Q: What does r2SCAN meta-GGA give for LiVN₂ (Pna2₁)?
A: The E_f is -1.02 eV/atom.

Q: What does r2SCAN+rVV10 give for Mn3RuSb4 (P-3m1)?
A: The E_f is -0.23 eV/atom.

Task: estimate the r2SCAN+rVV10 result for AgAuRu₂Se₅ (Pca2₁).
Answer: E_f -0.34 eV/atom

Task: estimate the r2SCAN+rVV10 result for FeSc₂RuTe₆ (R3̄).
Answer: E_f -0.69 eV/atom

Task: estimate the r2SCANh result for BaVO₃ (I4/mmm).
Answer: E_f -2.99 eV/atom

Q: What does r2SCAN+rVV10 give for GeAs₂Se₅ (P4/mmm)?
A: The E_f is 0.09 eV/atom.

Task: estimate the r2SCAN meta-GGA result for PtGa₂ (P6̄2m).
Answer: E_f -0.46 eV/atom

Task: estimate the r2SCAN+rVV10 result for indium arsenide (InAs) (P4₂/mnm).
Answer: E_f -0.28 eV/atom
Measurements on InAs (F-43m) find a formation enthalpy of -58.6 kJ/mol, or -0.304 eV/atom (298 K).

Task: estimate the r2SCAN meta-GGA result for aluminum niobate (AlNbO₄) (P2/c).
Answer: E_f -2.98 eV/atom

Q: What does r2SCAN+U give for Ba₂VO₄ (P2₁/c)?
A: The E_f is -2.96 eV/atom.

Task: estimate the r2SCAN+rVV10 result for Sn₂OS₃ (P2/m).
Answer: E_f -0.82 eV/atom

Q: What does r2SCAN meta-GGA give for BaTeO₂(SO₄) (P1)?
A: The E_f is -1.89 eV/atom.

Q: What does r2SCAN meta-GGA give for Ca₄O₃ (P4/mmm)?
A: The E_f is -2.73 eV/atom.

Task: estimate the r2SCAN+rVV10 result for Ti₂SeS₂ (Cmc2₁).
Answer: E_f -1.55 eV/atom

Q: What does r2SCAN+U give for AgV₂O₅ (C2)?
A: The E_f is -1.93 eV/atom.

Q: What does r2SCAN+U give for Pb₂ZrMoO₆ (C2)?
A: The E_f is -2.26 eV/atom.